DFT results

crystal & space group & case & method & remark & result \\
\hline
TaNbC$_2$ & No. 123 & - & PBEsol & - & lattice constant a 3.144 Å; lattice constant c 4.445 Å; density 11.26 g/cm³; mean distance to the nearest neighbour 2.222 Å; shortest distance between two atoms 2.222 Å \\
PbCdTe$_2$ & No. 166 & - & PBEsol & - & lattice constant a 4.397 Å; lattice constant c 21.39 Å; density 7.997 g/cm³; mean distance to the nearest neighbour 3.057 Å; shortest distance between two atoms 3.010 Å \\
platinum(IV) sulfide & No. 164 & nanosheet, 2-layer & rVV10 & - & electron affinity 4.89 eV \\
Fe$_3$Co$_2$Ni & No. 123 & Cu substituting for Ni (Cu$_\text{Ni}$), on 1 of 4 sublattice sites & PBE & - & substitution energy 0.39 eV \\
BaFe$_2$PAs & No. 107 & - & LDA & doubtful: it includes the strain energy of another functional's geometry & formation energy -0.83 eV per atom \\
SnGe$_5$ & No. 156 & neutral Sn-on-Ge antisite (Sn$_\text{Ge}$) (site 2 of 5), cell size N$_{atoms}$ = 24 & PBE & - & density of states within about 0.4 eV of the Fermi level 0.085 states/eV per atom \\
HfZrN$_2$ & No. 187 & - & PBEsol & without LO-TO splitting & highest zone-center phonon 656 cm⁻¹ \\
LaY$_2$AlO$_6$ & No. 146 & - & MACE-MPA-0+D3(BJ) (machine-learned potential) & - & bulk modulus 144 GPa \\
Ni$_6$CuIn$_2$Au$_3$ & No. 25 & - & PET-OMat-S (machine-learned potential) & doubtful: the cell and its end members may not have kept one structure & energy of mixing from Ni6CuIn5 and Ni6CuAu5 in the Pmm2 structure -39.62 meV/atom \\
GeSi7 & Pm & neutral Si vacancy (site 5 of 7), 32-atom cell & PBEsol & doubtful & net spin moment of the cell 0.361 μB; largest spin moment on one atom 0.029 μB \\
GeSi2N4 & P21/m & (010) surface, 4.4 Å film & LDA & - & ionization energy 6.16 eV \\
HfSnTe3S & Pm, #6 & neutral vacant tellurium site (site 3 of 3), 24-atom cell & r2SCAN+D3(BJ) & - & mean outward shift of the defect site's first shell of neighbours 0.197 Å; largest shift of a host atom 0.331 Å \\